DFT results

| Crystal | Space group | Case | Functional | Result |
|---|---|---|---|---|
| HfNi2Si2 | I4/mmm | La_Hf, substitution level 1/5 | r²SCAN+SOC | D(E) averaged from about 0.4 eV below to about 0.4 eV above E_F 0.556 states/eV per atom |
| HgAlSCl | P3m1 | Ag_Hg, substitution level 1/9 | r²SCAN+D3(BJ) | calculated largest energy gap near the Fermi level 0.813 eV; calculated energy gap between occupied and unoccupied states 0.000 eV |
| Ti4TaRu | C2/m | - | r2SCAN | D(E) averaged from about 0.2 eV below to about 0.2 eV above E_F 1.068 states/eV per atom |
| Ti5Nb3C4 | Cm | Va_C⁰ (site 1 of 3), supercell size: 24 atoms | WC | D(E) averaged from about 0.4 eV below to about 0.4 eV above E_F 0.728 states/eV per atom |
| (110) V2Ir3Zn surface | P4/mmm | 7.9 Å thick film | HSE06 | work function 5.00 eV |
| Ca2AsI | R-3m | Va_Ca⁰, supercell size: 28 atoms | r2SCAN | average displacement of first-nearest-neighbor atoms away from the defect site 0.018 Å; maximum change in position of a host atom 0.088 Å |
| NiTa2F12 | P-1 | sheet, 2 layers | HSE03 | E_vac − E_CBM 4.12 eV |
| Hf3Ni4Si4 | Immm | Va_Ni⁰, 33-atom cell, chemical potentials of the pure elements | r2SCAN | E_f 2.08 eV |